Simulation summary

With r²SCAN, we obtain for WAlO$_4$ (space group P2$_1$/c, No. 14) a mean density of states in a window of roughly ±0.4 eV centred on E$_F$ of 0.452 states/eV per atom.